transition-state theory on rev-vdW-DF2//r²SCAN+rVV10 run on OH/H-terminated Ge(100)-(2×1), one of each per dimer, with all OH groups on the same side of the dimer row, reaction O-H* + Si2Cl6 → O-Si(SiCl3)Cl2* + HCl (first ligand exchange; SiCl3 = trichlorosilyl), 1.28 nm² slab cell (remark: r2SCAN+rVV10 missed its lab check on barriers; a barrierless path may exist; a lower path may exist) finished: log₁₀ of the rate of crossing the barrier from the gas, per free site, in s⁻¹, at p = 1 Torr and T = 100 °C = 3.8, log₁₀ of the rate of crossing the barrier from the gas, per free site, in s⁻¹, at p = 1 Torr and T = 200 °C = 2.9, log₁₀ of the rate of crossing the barrier from the gas, per free site, in s⁻¹, at p = 1 Torr and T = 300 °C = 2.3, log₁₀ of the rate of crossing the barrier from the gas, per free site, in s⁻¹, at p = 1 Torr and T = 400 °C = 1.9
transition-state theory on HSE06-D3(BJ)//r²SCAN+rVV10 with a CCSD(T) cluster correction run on α-quartz SiO2(0001) with 9.7 geminal silanols per nm², etch step (*O)SiF3 + FNO(g) → *ONO + SiF4(g) (FNO breaking the last Si-O back bond; once the site has reacted with 1 HF), 1.44 nm² cell (remark: r2SCAN+rVV10 missed its lab check on barriers; a lower path may exist) finished: base-10 logarithm of the reaction rate in s⁻¹ per unoccupied site, starting from the gaseous reactant at 1 Torr and 25 °C = -13.9, base-10 logarithm of the reaction rate in s⁻¹ per unoccupied site, starting from the gaseous reactant at 1 Torr and 250 °C = -7.7, base-10 logarithm of the reaction rate in s⁻¹ per unoccupied site, starting from the gaseous reactant at 1 Torr and 600 °C = -4.3, log10 of the barrier-crossing rate constant in s⁻¹, from an intermediate, at 25 °C = -5.4, log10 of the barrier-crossing rate constant in s⁻¹, from an intermediate, at 250 °C = 2.6, log10 of the barrier-crossing rate constant in s⁻¹, from an intermediate, at 600 °C = 6.8